Computed values

Q: What does mBEEF give for CuDyOSe in P4/nmm, #129 (-1.5% isotropic strain within the (100) plane)?
A: The mean density of states in a window of roughly ±0.2 eV centred on EF is 0.663 states/eV per atom, the near-EF spin polarization is -84.61 % and the largest atomic spin magnetic moment is 4.580 Bohr magnetons.

Task: estimate the DFT (PBEsol) result for TiRuSb2O8 in Amm2.
Answer: average volume per atom 12.5 Å³/atom

Q: What does MS2 give for TlAgMnSnI6 in R3?
A: The magnetic moment is 0.50 μ_B/atom.

Task: estimate the DFT-LDA result for cubic O₃SrV (sheared by +6.75% between the [110] and [001] axes) (remark: doubtful).
Answer: E_strain 19.55 meV per atom and stress in shear 8.587 GPa

Task: estimate the r2SCAN+rVV10 result for Ti2PtSe6 in C2/m (at 6 GPa).
Answer: mean density of states in a window of roughly ±0.2 eV centred on EF 0.133 states/eV per atom

Task: estimate the DFT (PBEsol) result for CdZnSSe in P63mc (+1% biaxial strain in the (10-10) plane).
Answer: average volume per atom 23.7 Å³/atom

Task: estimate the DFT (PBEsol) result for a sheet of HfS₆Sn₂.
Answer: harmonic average of the effective mass of holes over crystal directions 0.355 mₑ

Task: estimate the r2SCAN meta-GGA result for AlB4Sb5 in Imm2 (remark: doubtful: the gap is so narrow that the bands may be inverted).
Answer: harmonic average of the effective mass of holes over crystal directions 0.207 mₑ

Task: estimate the PBEsol+DMFT result for NiSb4Te7 in P-3m1.
Answer: largest long-lived d-shell local moment in the paramagnetic state 0.527 Bohr magnetons, max. d-shell μ_inst 1.025 Bohr magnetons and effective mass enhancement 1.620

Q: What does SG4 give for Ca₂Sn₂Zn in C2/m, #12?
A: The average volume per atom is 25.7 Å³/atom.

Q: What does r2SCAN meta-GGA give for a sheet of Hg6TeS3Se2 (+1.6% biaxial strain in its plane) (remark: doubtful)?
A: The ionization potential (IP) is 5.58 eV.

Q: What does HSE06 hybrid DFT give for MoSiV₂ in Ama2, #40?
A: The calculated E_gap is 0.00 eV.